With RPBE, we obtain for C11b WSi2 (114)[1-10] symmetric tilt grain boundary containing interstitial F (one segregated atom for every 0.82 nm² of boundary) (remark: not checked against measurements) an interstitial segregation energy from bulk WSi2 at the lowest-energy segregation site (negative if exothermic) of -3.26 eV.